N on O's site with added H near the interface of amorphous Al2O3 on β-Ga2O3(-201), 3.3 Å from interface 1 on the β-Ga₂O₃ side
functional: HISS
remark: one site in one model; the passivant doesn't stay bonded at the defect; includes a wider rearrangement of the stack; an unsure charge correction; the same calculation in HSE06 missed its lab check
transition level above valence band of β-Ga2O3 (+6/+5): 0.50 eV
transition level above valence band of β-Ga2O3 (+5/+3): 1.66 eV

O vacancy near the amorphous SiO₂/β-Ga₂O₃(2̄01) interface, 1.0 Å into the β-Ga2O3 from interface 1, at a site bonded to 3 Ga + 1 Si
functional: TASK
remark: one site in one model; a metastable level in HSE06; not converged with the cell's size; the same calculation in HSE06 missed its lab check
transition level above valence band of β-Ga2O3 (+2/+1): 3.49 eV